DFT results

With transition-state theory on r2SCAN+rVV10, we obtain for an adsorbed Ti monomer on Cu(100) stretched biaxially by 3% (remark: not checked against measurements) a rate per path of hopping in the easiest direction (25 °C) of 390000 s⁻¹, a rate per path of hopping in the easiest direction (100 °C) of 9.6e+06 s⁻¹, a rate per path of hopping in the easiest direction (250 °C) of 3.7e+08 s⁻¹ and a rate per path of hopping in the easiest direction (400 °C) of 2.8e+09 s⁻¹.
Calculations on a single Al adatom on the Ta(100) surface with transition-state theory on RPBE with r2SCAN+rVV10's prefactor (remark: the same calculation in r2SCAN+rVV10 missed its lab check on barriers) yield a rate per path of hopping in the easiest direction (25 °C) of 2.8e-09 s⁻¹, a rate per path of hopping in the easiest direction (100 °C) of 5.6e-05 s⁻¹, a rate per path of hopping in the easiest direction (250 °C) of 4.5 s⁻¹ and a rate per path of hopping in the easiest direction (400 °C) of 2400 s⁻¹.